DFT results

CuRu₂PtZn in No. 15 by r2SCAN+SOC (remark: doubtful: it includes the strain energy of another functional's geometry) => enthalpy of mixing ΔH_mix from the C2/c end members Cu₃PtZn and Ru₃PtZn 114.1 meV per atom
CuRu₅Pt₂Zn₂ in No. 5 by r2SCAN+SOC (remark: doubtful: it includes the strain energy of another functional's geometry) => enthalpy of mixing ΔH_mix from the C2/c end members Cu₃PtZn and Ru₃PtZn 93.66 meV per atom